DFT results

crystal & symmetry & system & functional & result \\
\hline
HfZr3S3Se5 & Cm & at 8 GPa & rev-vdW-DF2 & volume 20.8 Å³/atom \\
rhombohedral Cu3Rh2 & R-3m & - & DFT-PBEsol & elastic stiffness constant C33 347.6 GPa; elastic stiffness constant C44 76.35 GPa; Hill-averaged Poisson ratio 0.306; aggregate compressional wave velocity V_P 5.620 km/s; transverse wave speed c_T in a polycrystalline solid 2.972 km/s; Debye temperature derived from elastic moduli 427.3 K \\
trigonal CGe3Si3Sn & P3m1 & - & DFT-PBEsol & volume 19.8 Å³/atom \\
thortveitite-type In2O7Si2 & - & -1.5% biaxial strain in the (010) plane & HSE06+BSE & 589 nm refractive index with excitonic contributions included 1.851 \\
trigonal MgPbSnTe3 & P3m1 & - & DFT-PBEsol & Voigt–Reuss–Hill shear modulus 24.44 GPa; aggregate Young's modulus Y (VRH) 62.48 GPa; elastic stiffness constant C11 77.12 GPa; elastic stiffness constant C12 26.96 GPa; elastic stiffness constant C13 36.49 GPa; elastic stiffness constant C33 68.66 GPa \\
tetragonal ordered Mg0.2Cd0.4Hg0.4Te & I-4m2 & +1% uniaxial strain along [001] & DFT-r2SCAN & E(ε) − E(0) 0.230 meV/atom; uniaxial stress (+ tensile, − compressive) 0.229 GPa \\
monoclinic PtSe4V & C2/m & - & DFT-HSE06 & largest local magnetic moment (spin contribution) 1.779 μB \\
BiTlSeTe & P-6m2 & - & B3LYP & calculated VBM–CBM gap 1.56 eV \\